First-principles data

Q: What does r2SCAN+U+rVV10 give for triclinic Cl6 K1 Li2 Ti1 (space group P-1)?
A: The formation energy per atom is -2.04 eV per atom.

Q: What does r²SCAN give for tetragonal Cd4 Li8 Sr1 (space group I4/mmm)?
A: The formation energy per atom is -0.19 eV per atom.

Task: estimate the r²SCAN result for monoclinic Ni1 Sc3 Y3 (space group C2/m).
Answer: formation energy per atom -0.03 eV per atom

Task: estimate the r²SCAN result for orthorhombic Fe14 Mn1 Zn1 (space group Cmmm).
Answer: formation energy per atom 0.04 eV per atom

Q: What does r²SCAN give for tetragonal Co1 Ge3 La1 (space group I4mm)?
A: The formation energy per atom is -0.57 eV per atom.

Q: What does r²SCAN give for hexagonal Cu1 Y1 Zn1 (space group P-62m)?
A: The formation energy per atom is -0.34 eV per atom.

Task: estimate the r²SCAN result for Y6RuIn2 (space group Pmm2).
Answer: formation energy per atom -0.44 eV per atom

Task: estimate the r²SCAN result for orthorhombic Ga4 Pd2 Y5 (space group Pbam).
Answer: formation energy per atom -0.77 eV per atom